Crystal  Case  Theory  Remark  Result  experiment
reaction [Mg(C2H7O7P2)(H2O)4]⁺(aq) ⇌ [Mg(C2H6O7P2)(H2O)4](aq) + H⁺(aq)  ligand, in any protonation state: 1-hydroxyethane-1,1-diphosphonate  r²SCAN-D4/SMD//B3LYP-D4 with 12 explicit outer waters  the same calculation in ωB97M-V/SMD missed its lab check; the method's mean absolute error on like measurements is 2.6 log units  pKa at 25 °C -2.6  -
2H-moly disulfide  H-Se pair (H_i–Se_S), 2H polytype, at the measured lattice, charge +1, C3v symmetry, local vibrational mode: the highest of 2, mainly a stretch of S-H  r²SCAN  -  isotope shift of the harmonic wavenumber (D in place of the defect's H) -692.6 cm-1; harmonic H/D wavenumber ratio (D in place of the defect's H) 1.392; isotope shift of the harmonic wavenumber (³⁴S in place of ³²S at an S 1.36 Å from the defect's H) -2.2 cm-1  -
zinc-blende gallium monoarsenide  substitutional Mo on the Ga site (Mo_Ga), net spin 1 μB at charge 0 and 0 μB at charge -1  HISS  the spin is unsure; this method missed its lab check  transition level above valence band (0/-1) 1.46 eV; transition level below conduction band (0/-1) 0.26 eV  GaAs (F-43m): defect level below the conduction band 0.806 eV (for Mo, acceptor, substitutional, Ga site uncertain, luminescence)
amorphous In-Ga oxide (In:Ga = 1:5)  Ga atom (bonded to 4 O; 2.86 Å from the defect) at an O vacancy (charge 0; the missing O was bonded to 1 In and 2 Ga; nearest metals Ga at 1.4 Å, In at 2.0 Å, Ga at 2.7 Å, Ga at 2.9 Å and Ga at 3.3 Å)  LAK on r²SCAN geometries  such values missed their lab check; a learned potential made the glass  quadrupole coupling C_Q of ⁷¹Ga 26.1 MHz  -
NH3* → NH2* + H* on Cp-precovered Ir(111) (1.2 Cp/nm²)  1.61 nm² cell  r²SCAN+rVV10//rev-vdW-DF2  the same calculation in rev-vdW-DF2 missed its lab check on clean surfaces' barriers; any barrier to entering the layer is left out  energy of the transition state relative to the gas-phase reactant 0.13 eV  -
anatase titanium(IV) oxide  substitutional Co on the Ti site (Co_Ti), charge 0, spin 1/2, about C2v symmetry, nucleus: O with 2 Ti at 1.90 to 1.98 Å and 1 Co at 1.91 Å, 1.91 Å from the atom with the most spin, mean of 2 alike  PBEsol on HSE06 geometries  a lower, rearranged state exists  isotropic ¹⁷O hyperfine coupling a -0.15 MHz; axial ¹⁷O hyperfine coupling b (A∥ = a + 2b) 1.71 MHz; quadrupole coupling eQVzz/h of ¹⁷O -4.72 MHz; net spin on the atom (in its Voronoi cell) -0.017 electrons  -
clean Mo(110) surface  band of the antisymmetric C-H stretch of CH3 bonded to Mo and Si (2 modes per cell) at the reacting site before the step Cl* + SiMe3* → SiMe3Cl (earlier: SiMe3Cl dissociates at its bond to Cl), 1.1 nm² cell  r²SCAN+rVV10  -  mean length of the stretching bonds 1.094 Å; Cartesian force constant between the bond's two atoms (along the bond) 30.3 eV/Å²  -
interstitially incorporated Re in amorphous Ru72B28  relaxed from the largest voids, mean over sites  r²SCAN  this method missed its lab check; a learned potential made the glass; single hops understate the barrier to diffusion  barrier of the easiest single hop 1.81 eV  -